Calculations on ZrHg<sub>3</sub> [Pm-3m] with PBEsol yield a logarithmically averaged phonon energy ħω_log of 8.8 meV, an intrinsic London penetration depth of 53 nm, a superconducting coherence length in the clean limit of 418 nm, a relative width of the superconducting gap distribution on the Fermi surface of 55 %, an electron–phonon coupling constant times mean square phonon energy of 64 meV² and a clean-limit depairing current density of 8 MA/cm².
With PBEsol, we obtain for AcRu<sub>2</sub>As<sub>2</sub> [I4/mmm] a logarithmically averaged phonon energy ħω_log of 10.1 meV, an intrinsic London penetration depth of 63 nm, a superconducting coherence length in the clean limit of 106 nm, a relative width of the superconducting gap distribution on the Fermi surface of 80 % and an electron–phonon coupling constant times mean square phonon energy of 154 meV².
Calculations on HfBeB [P-6m2] with PBEsol yield a logarithmically averaged phonon energy ħω_log of 32.4 meV, an intrinsic London penetration depth of 40 nm, a superconducting coherence length in the clean limit of 2756 nm and an electron–phonon coupling constant times mean square phonon energy of 842 meV².
With PBEsol, we obtain for LaPtIn [P-62m] a logarithmically averaged phonon energy ħω_log of 10.2 meV, an intrinsic London penetration depth of 75 nm, a superconducting coherence length in the clean limit of 633 nm and an electron–phonon coupling constant times mean square phonon energy of 64 meV².
Calculations on PdH [P3m1] with PBEsol yield a logarithmically averaged phonon energy ħω_log of 27.0 meV, an intrinsic London penetration depth of 38 nm, a superconducting coherence length in the clean limit of 398 nm, a relative width of the superconducting gap distribution on the Fermi surface of 77 % and an electron–phonon coupling constant times mean square phonon energy of 1536 meV².
Calculations on LuCuSn [P6<sub>3</sub>mc] with PBEsol yield a logarithmically averaged phonon energy ħω_log of 13.6 meV and an electron–phonon coupling constant times mean square phonon energy of 20 meV².
With PBEsol, we obtain for Ra3Sr [Pm-3m] a logarithmically averaged phonon energy ħω_log of 3.8 meV and an electron–phonon coupling constant times mean square phonon energy of 8 meV².
With PBEsol, we obtain for Ba<sub>2</sub>Pd [R-3m] a logarithmically averaged phonon energy ħω_log of 6.5 meV and an electron–phonon coupling constant times mean square phonon energy of 7 meV².
Calculations on Zr<sub>2</sub>Pd [I4/mcm] with PBEsol yield a logarithmically averaged phonon energy ħω_log of 12.1 meV, an intrinsic London penetration depth of 83 nm, a superconducting coherence length in the clean limit of 32 nm, a relative width of the superconducting gap distribution on the Fermi surface of 41 % and an electron–phonon coupling constant times mean square phonon energy of 185 meV².
With PBEsol, we obtain for BaPd<sub>2</sub>P<sub>2</sub> [P4/mmm] a logarithmically averaged phonon energy ħω_log of 14.3 meV, an intrinsic London penetration depth of 54 nm, a superconducting coherence length in the clean limit of 7742 nm and an electron–phonon coupling constant times mean square phonon energy of 157 meV².
Calculations on SrHg<sub>2</sub> [Imma] with PBEsol yield a logarithmically averaged phonon energy ħω_log of 5.4 meV, an intrinsic London penetration depth of 65 nm, a superconducting coherence length in the clean limit of 842 nm and an electron–phonon coupling constant times mean square phonon energy of 27 meV².
Calculations on Ti<sub>4</sub>Mo<sub>2</sub>ZnGe [P4/mmm] with PBEsol yield a logarithmically averaged phonon energy ħω_log of 21.0 meV, an electron–phonon coupling constant times mean square phonon energy of 168 meV² and a μ₀H_c(0 K) of 0 mT.